Q: What does DFT (r2SCAN) give for oxygen-doped GaAs (F-43m) with a dopant concentration of 6.9×10²⁰ atoms/cm³ (3.12% of the arsenic replaced) (periodic array of neutral dopants, at the undoped r2SCAN lattice, no spin-orbit coupling) (remark: not checked against measurements; its carriers are neither clearly free nor bound)?
A: The calculated average in-gap impurity band energy relative to the VBM is 0.86 eV, the calculated energy of the in-gap impurity band bottom with respect to the valence band edge is 0.08 eV, the calculated in-gap impurity band maximum above the valence band edge is 1.02 eV, the filling fraction of the dopant-induced band in the gap is 50 %, the fraction of the in-gap impurity band localized on O is 7 % and the proportion of the impurity-induced gap states on the oxygen atom's nearest neighbours is 33 %.